Crystal	Space group	Case	Theory	Remark	Result
SSe<sub>3</sub>TaW	Cm	substitutional Sb on the Se site (site 1 of 6), 1 of 12 replaced	HSE06+D3(BJ)	doubtful: it includes the strain energy of another functional's geometry	ΔE<sub>sub</sub> 2.0 eV
HfZr2CN2	I4/mmm	(110) surface, 11.4 Å film	LDA	-	calculated E<sub>g</sub> 0.0 eV
IrTi<sub>2</sub>V<sub>2</sub>(110) slab	I4/mmm	d<sub>slab</sub> = 8.6 Å	PBEsol	-	density of states within about 0.2 eV of the Fermi energy 1.036 states/eV per atom
A15 Mo3Al	Pm-3n	Sn substituting for Mo, 1 in 24	PBEsol	-	ΔE<sub>sub</sub> 2.2 eV
Tl2CrFeF6	I4/mmm	neutral Li interstitial, 30-atom cell	PBEsol	doubtful	max. atomic spin moment m<sub>s</sub> 3.089 μB
Pt<sub>3</sub>S<sub>8</sub>V	P-3m1	substitutional Ta on the Pt site (site 1 of 2), 1 of 9 replaced	r2SCAN+rVV10	-	unit cell dimension a 3.480 Å; lattice constant c 21.70 Å; mean dopant-site bond length (CN = 6) 2.463 Å; relative change in volume per atom 2.166 %
CoRh3Pt2Al8	Cm	-	HSE06	-	density of states within about 0.4 eV of the Fermi energy 0.245 states/eV per atom; mixing enthalpy with respect to R-3m Co<sub>2</sub>PtAl<sub>4</sub> and R-3m Rh<sub>2</sub>PtAl<sub>4</sub> 4.124 meV per atom
Al<sub>2</sub>AsIn<sub>2</sub>Sb<sub>3</sub>	P1	neutral Sb-on-As antisite, supercell size: 32 atoms	RS-DDH	-	calculated width of the largest electronic gap close to E<sub>F</sub> 0.807 eV; calculated occupied-unoccupied gap 0.807 eV
MnFe2Si	Fm-3m	In substituting for Mn, 1 in 8	PBEsol	-	ΔE<sub>sub</sub> 1.9 eV
L12 Rh<sub>3</sub>Ta(111) slab	-	d<sub>slab</sub> = 17.8 Å	HSE06	doubtful: it includes the strain energy of another functional's geometry	γ<sub>surf</sub> 2.7 J/m²
Cr<sub>3</sub>Ge	Pm-3n	substitutional Sb on the Ge site, 1 of 8 replaced	HSE06	-	ΔE<sub>sub</sub> 1.5 eV
Ag<sub>2</sub>In	P-6m2	-	LDA	doubtful	density of states within about 0.4 eV of the Fermi energy 0.255 states/eV per atom